Computed values

1. Ta5MoN6 in P31m, trigonal, P_N defect (next to 5 Ta), 1-in-18 replacement: DFT-PBEsol density of states within about 0.4 eV of the Fermi level 0.323 states/eV per atom
2. Mg2Sn2PAs3 in C2, N substituting for P, 1 in 4: PET-OMat-S (machine-learned potential) substitution energy 0.64 eV
3. LaAgOSe in P4/nmm, tetragonal, (100)-oriented surface, film thickness 6.1 Å: DFT-PBEsol electron affinity 2.90 eV
4. ZrSnS4 in Pmc21, orthorhombic: PET-OMAD-S+D3(BJ) (machine-learned potential) shear modulus (Hill average) 25.17 GPa, Young's modulus (Hill average) 63.34 GPa, Poisson's ratio (Hill average) 0.258
5. La3Au4Sn2 in C2/m: PET-OMat-S (machine-learned potential) shear modulus (Hill average) 26.57 GPa, Young's modulus (Hill average) 70.92 GPa, Poisson's ratio (Hill average) 0.335, longitudinal speed of sound in a polycrystal 3.216 km/s, transverse speed of sound in a polycrystal 1.603 km/s, elastic Debye temperature 181.4 K
6. Ga4GeSb2Te in I-42m, (100) surface, 15.1 Å film: DFT-HSE06 electron affinity 3.75 eV
7. NiPd2Fe in P4/mmm: LDA (VWN) net magnetic moment 1.12 μB per atom
8. HfTe5 in Cm, sheet, 1 layer: rVV10 formation energy -0.22 eV per atom
9. Sr3RuC4 in C2/m, monoclinic: MS-PBEl theoretical band gap 0.00 eV
10. ZrPdGe in Pnma, orthorhombic, (001)-oriented surface, film thickness 11.5 Å: PET-OMat-S (machine-learned potential) surface energy 1.90 J/m²
11. HfSe2 in R-3m, rhombohedral: rev-vdW-DF2 shear modulus (Hill average) 16.80 GPa, Young's modulus (Hill average) 43.09 GPa, elastic constant C11 115.5 GPa, elastic constant C12 23.77 GPa, elastic constant C13 8.97 GPa, elastic constant C33 35.13 GPa
12. AuSnInSe3 in Cmcm, orthorhombic: GAM theoretical band gap 0.65 eV
13. Mg8Au2Cu4AlGa in P2/m, monoclinic: DFT-PBEsol density of states within about 0.4 eV of the Fermi level 0.296 states/eV per atom
14. Co5Ni in P-62m, neutral Co vacancy (next to 10 Co and 2 Ni), 36-atom cell, Ni-rich: MACE-MPA-0 (machine-learned potential) formation energy 1.75 eV
15. Ag2ZrCl6 in R-3, rhombohedral, (0001)-oriented surface, film thickness 11.7 Å: DFT-HSE06 theoretical smallest direct gap 4.050 eV
16. Ti3VMn4 in P4/mmm, tetragonal, neutral Mn_V defect, 32-atom host supercell: DFT-r2SCAN mean outward shift of the defect site's first shell of neighbours -0.027 Å, largest shift of a host atom 0.027 Å
17. La18Ir3Co2Ni in P-1, triclinic: SG4 density of states within about 0.4 eV of the Fermi level 1.185 states/eV per atom
18. TiCuAl2 in R-3m: DFT-r2SCAN lattice constant a 2.834 Å, lattice constant c 52.17 Å
19. BaScAgS2Se in Cmcm, orthorhombic, (110)-oriented surface, film thickness 11.5 Å: DFT-r2SCAN electron affinity 2.98 eV
20. CaRh2Al2 in P4/mbm, tetragonal, (100)-oriented surface, film thickness 3.7 Å: DFT-r2SCAN surface energy 1.95 J/m²
21. FePt5 in P4/mmm, tetragonal, (101)-oriented surface, film thickness 8.0 Å: PBEsol+DMFT largest lasting moment of a d shell in the paramagnet 2.883 μB, largest instantaneous moment of a d shell 3.038 μB
22. MgNbCo2 in Fm-3m, cubic, (110)-oriented surface, film thickness 6.3 Å: r2SCAN+rVV10 net magnetic moment 0.44 μB per atom
23. Mg3Y3AuAgCu in P3, trigonal, neutral B_i defect, 27-atom cell, chemical potentials of the pure elements: vdW-DF3-opt1 (remark: doubtful: it includes the strain energy of another functional's geometry) formation energy 0.78 eV
24. Hf3AuCu2Zn3 in P-62m, hexagonal, (10-10)-oriented surface, film thickness 6.0 Å: DFT-r2SCAN density of states within about 0.2 eV of the Fermi level 1.098 states/eV per atom
25. YAu4 in C2/m, monoclinic, (110)-oriented surface, film thickness 10.6 Å: DFT-r2SCAN work function 4.71 eV
26. LaIr2B2C in I4/mmm, tetragonal, (100)-oriented surface, film thickness 9.6 Å: DFT-HSE06 (remark: doubtful: it includes the strain energy of another functional's geometry) surface energy 2.08 J/m²
27. Cs2Rh2SeS3 in Cm, monoclinic: r2SCAN+SOC (remark: doubtful) mean electron effective mass 0.41 electron masses
28. BaMnP2S8 in P-3, trigonal: N12 net magnetic moment 0.25 μB per atom
29. Nb4Pd5 in I4/mmm, tetragonal, neutral Va_Pd defect (next to 6 Nb and 6 Pd), in the niobium-rich limit, using a cell of 27 atoms: DFT-PBEsol formation energy 1.68 eV
30. InN in F-43m, Er substituting for In, 1 in 16: DFT-PBEsol lattice constant a 4.997 Å, mean distance from the doped site to its 4 nearest neighbours 2.201 Å, change in volume per atom 0.600 %
31. TlSe-type InGaSe2 in I4/mcm, tetragonal, (100)-oriented surface, film thickness 4.1 Å: r2SCAN+SOC electron affinity 5.31 eV
32. SrCa2Te3 in P-3m1, trigonal, P_Te defect (next to 6 Ca), doped with 16.7% phosphorus: SCAN (remark: doubtful: differences from other cells or methods may come from unequal k-meshes, smearings or other settings) largest spin moment on one atom 0.320 μB